Computed values

crystal  symmetry  theory  resistivity ρ at 300 K [μΩ-cm]
tetragonal WRuNi2  P4/mmm, no. 123  DFT (PBEsol)  19.5
tetragonal TiV2N  P4/nmm, no. 129  r2SCAN meta-GGA  40.1
tetragonal Hf2Ag  I4/mmm, no. 139  DFT (PBEsol)  18.6
orthorhombic TaZr2W2Mo  Amm2, no. 38  DFT (PBEsol)  26.6